Computed values

compound; system; method; result
first transition state in the aqueous cleavage of the Si-O bond of SiF-O at a corner of the prism Si6O9, on the edge between its two triangles, whose other corners bear H (a cluster model of SiO2) by HF2⁻; "3 further explicit waters, etchant at 1 mol/L, associative path; at this point: Si-F forms"; ωB97M-V/SMD//B3LYP-D4; "Si-O Wiberg bond order (bond to the leaving group) 0.71; intrinsic atomic orbital charge on the central Si 1.97 e; intrinsic atomic orbital charge on the leaving O -1.00 e; Si-F Wiberg bond order (forming bond) 0.18"
the first transition state in the aqueous cleavage of the Si-O bond of Si-OH at a bridgehead of the cage Si(OSiH2O)3SiH (a cluster model of SiO2) by OH⁻; "3 further explicit waters, etchant at 1 mol/L, associative path; at this point: Si-O forms and H transfer"; ωB97M-V/SMD//B3LYP-D4; "Si-O Wiberg bond order (bond to the leaving group) 0.78; intrinsic atomic orbital charge on the central Si 1.90 e; intrinsic atomic orbital charge on the leaving O -0.91 e; Si-O Wiberg bond order (forming bond) 0.17"